DFT results

r2SCAN predicts that a neutral vacant Nb site in NbO [Pm-3m, No. 221] (Nb-rich growth conditions) has a formation energy of 1.6 eV. r2SCAN with HSE06 band edges gives a Cl substitutional on Se in RuPSe [P2_1/c, No. 14] a number of unpaired electrons in the +1 charge state of 0.00, a number of unpaired electrons in the 0 charge state of 1 and a number of unpaired electrons in the -1 charge state of 0.00. HSE06 predicts that antisite Zr on the Ba sublattice in BaZrO3 [R-3c, No. 167] (remark: further charges may be stable) has a (1+/2+) double donor level above the valence band of 4.01 eV and a (1+/2+) double donor level below the conduction band of 0.69 eV. r2SCAN with HSE06 band edges predicts that an Al substitutional on Mg in MgTi2O2(PO4)2 [P2_1/c, No. 14] (remark: further charges may be stable) has a number of unpaired electrons in the +1 charge state of 0.00 and a number of unpaired electrons in the 0 charge state of 1.